Calculated properties

LiCaAlF6 (space group P-31c)
functional: r²SCAN
root-mean-square displacement of Li along one axis at 298 K: 0.117 angstrom
root-mean-square displacement of Ca along one axis at 298 K: 0.087 angstrom
root-mean-square displacement of Al along one axis at 298 K: 0.080 angstrom
root-mean-square displacement of F along one axis at 298 K: 0.107 angstrom

Ag2F8Sn (space group C2/m)
functional: r2SCAN and HSE06
frequency of the most intense IR-active phonon: 533 cm^-1
highest infrared intensity among the vibrational modes: 598 km/mol
summed IR intensity ΣI_IR: 2640 km/mol
largest ω_LO among the polar modes: 615 cm^-1

luzonite AlAs4Ga3 (space group P-43m)
functional: HSE06+SOC
intrinsic charge-carrier density (n_i, 900 K): 1.6e+15 per cm³

Ag2AlGaO4 (space group P-3m1), electron carriers
functional: HSE06+SOC
maximum S²σ/τ at 300 K: 3.1 ×10¹⁰ W/(m K² s)
maximum S²σ/τ at 600 K: 8.5 ×10¹⁰ W/(m K² s)
maximum S²σ/τ at 900 K: 15 ×10¹⁰ W/(m K² s)

CaMnOSe (space group Cmc2_1)
functional: r2SCAN and HSE06
remark: signs depend on the cell's orientation
piezoelectric strain tensor component d15: -10.6 pC/N
piezoelectric strain tensor component d24: -14.5 pC/N
piezoelectric strain tensor component d31: -0.4 pC/N
piezoelectric strain tensor component d32: -3.5 pC/N
piezoelectric strain tensor component d33: 2.4 pC/N

Ca3O8Ta2 (space group C2/c), electron carriers
functional: r2SCAN+SOC
remark: The electrons are so heavy that they may hop rather than move in bands, which the calculation assumes
S (600 K, doping 1e+18 cm⁻³): -802 μV/K
S (600 K, doping 1e+19 cm⁻³): -604 μV/K
S (600 K, doping 1e+20 cm⁻³): -406 μV/K
S (600 K, doping 1e+21 cm⁻³): -209 μV/K

AgCa2Si3 (space group Fmmm), hole transport
functional: r2SCAN+SOC
remark: The undoped crystal's own electrons and holes change the coefficient by 10 μV/K or more up to 10²¹ per cm³ at 300 K, up to 10²¹ at 600 K and up to 10²¹ at 900 K, and the second set's often at heavier doping and lower temperature too. Those values, of which some even have their sign reversed, hang on the overlap, and on giving electrons and holes the same relaxation time. r2SCAN can close a real gap. HSE06 gives these bands no gap
S (600 K, doping 1e+18 cm⁻³): -10 μV/K
S (600 K, doping 1e+19 cm⁻³): -10 μV/K
S (600 K, doping 1e+20 cm⁻³): -9 μV/K
S (600 K, doping 1e+21 cm⁻³): 1 μV/K

O15P4SiY2 (space group P2_12_12)
functional: r²SCAN
volume: 14.2 Å3/atom